DFT results

Q: What does DFT-r2SCAN give for the Al6Re(111) surface in #63 (terminated by Al over Al and 2 Al)?
A: The surface energy is 1.4 J/m2.

Q: What does DFT-r2SCAN give for the Be12W(110) surface in #139 (terminated by half a layer of Be over 2 Be and 2 Be)?
A: The surface energy is 2.5 J/m2.

Q: What does r²SCAN+rVV10 give for the B1 lead(II) selenide(210) surface (terminated by half a layer of PbSe over PbSe)?
A: The surface energy is 0.5 J/m2.

Task: estimate the DFT-r2SCAN result for the (0001) surface of HfZrN2 in R-3m (ending in half a plane of Hf over N).
Answer: surface energy 3.0 J/m2